Simulation summary

We ran DD-r2SCAN + one-dimensional multiphonon theory with HSE06 coupling on Ta on the Hf site (Ta_{Hf}) in hafnium oxide (HfO2) in Pca21 (total spin moment of 1 μB in the 0 charge state and 2 μB in the -1 charge state) (remark: such values missed their lab check badly, and real capture can be far faster) and found that its direct multiphonon electron capture cross-section at 300 K, charge state 0 is 9.5e-16 cm².